Calculated properties

At the ωB97X-D3(BJ) level, the reactant complex of the gas-phase ligand exchange NbBr5 + Al(CH3)2Cl → NbBr4Cl + Al(CH3)2Br (singlet) shows a relative entropy at 298 K and 1 bar (vs. separated reactants) of -169.8 J/(mol K) and a sum of Hirshfeld charges on the atoms of the first reactant of 0.29 e.

At the scalar-relativistic MP2 level, the isolated neutral He–Cd diatomic system (lowest electronic state found, relative to the separate atoms) (remark: not checked against measurements) shows a V(r = 0.07 Å) of 11192.7 eV, a V(r = 0.1 Å) of 6494.6 eV, a V(r = 0.125 Å) of 4480.1 eV, a V(r = 0.15 Å) of 3254.5 eV, a V(r = 0.2 Å) of 1926.9 eV and a V(r = 0.25 Å) of 1253.4 eV.

At the transition-state theory on optB88-vdW//r²SCAN+rVV10 level, bis(ethylcyclopentadienyl)ruthenium adsorbed on a full inhibitor layer of bis(dimethylamino)dimethylsilane (bound by SiMe2(NMe2)2 + H* → SiC4H12N* + C2H7N; 2.1 per nm²), less one molecule per cell, on amorphous SiO2 with 4.1 OH/nm² (1.45 nm² cell) (remark: not checked against measurements; one patch of a glass that a learned potential made; the reference layer relaxed to a lower form; the slab has a lower form; with estimated vibrations) shows an Arrhenius desorption activation energy of the intact molecule at 250 °C of 1.18 eV, a 150 °C rate constant for desorption as the intact molecule, as log10(k/s⁻¹) of 4.1, a 250 °C rate constant for desorption as the intact molecule, as log10(k/s⁻¹) of 6.8 and a 350 °C rate constant for desorption as the intact molecule, as log10(k/s⁻¹) of 8.6.

According to r²SCAN-D4//PBE0-D3(BJ), the gas-phase reaction GeMeF3 → GeMeF2 + F has an enthalpy of bond dissociation at 298 K of 529.9 kJ/mol.